DFT results

Formula & Symmetry & System & Method & Remark & Result \\
\hline
bare (111)-oriented Cu & - & band of the bend of CH bonded to two C (the 5th highest in wavenumber of 8 such; 2 modes per cell) at the reacting site after the step aniline → NHPh* + H* (aniline dissociates at a bond to H), 0.9 nm² supercell & rev-vdW-DF2 & not checked against measurements; the product may have lower forms & infrared band strength per cell for out-of-plane polarisation 0.2 km/mol \\
AlH₃Cl* → AlH₂Cl* + H* on Al/Rh-terminated RhAl(110) & - & - & harmonic transition-state theory on r²SCAN+rVV10//rev-vdW-DF2 & the same calculation in rev-vdW-DF2 missed its lab check on barriers & log10 of the rate constant of the forward reaction in s⁻¹ at 200 °C 12.7; log10 of the rate constant of the forward reaction in s⁻¹ at 300 °C 12.8; log10 of the rate constant of the forward reaction in s⁻¹ at 400 °C 12.8; log₁₀(k_−1/s⁻¹), reverse step, per site with θ = 1 for each reacting adsorbate, T = 300 °C 6.5 \\
bare (110) face of tungsten & - & HfCl4 adsorbed on a full inhibitor layer of pyrrole (bound by pyrrole → C4H4N* + ½ H2; 4.7 per nm²), 1.48 nm² supercell, gas pressure 10 Pa & transition-state theory on rev-vdW-DF2//r²SCAN+rVV10 & not checked against measurements; with estimated vibrations & log10(equilibrium coverage) of the molecularly adsorbed species at 250 °C, as a fraction of sites and with reactions neglected -8.1 \\
3C-SiC & F-43m & O migration by the vacancy mechanism, path: the lowest for long-range travel, on C's site, paired with a vacancy of C, charge +2 & PBEsol & not checked against measurements & migration barrier E_m 4.66 eV \\